DFT results

| crystal | system | theory | remark | Hirshfeld (stockholder) charge of copper in the product [e] |
|---|---|---|---|---|
| oxidative addition Cu(acac)(g) + SiH4(g) → CuH(SiH3)(acac)(g) | acac: acetylacetonate | ωB97X-D3(BJ) | a species has a lower, rearranged form; a species is a high-lying triplet, not what would really form | 0.48 |